Simulation summary

crystal; case; theory; shortest bond from adsorbate F to surface Sn [Å]
F2 on the unhydroxylated, clean rutile SnO2(110) slab; coverage 0.78 per nm², reacted: split into 2 × F (on Sn), 1 F-F bond opened; r2SCAN+rVV10; 1.92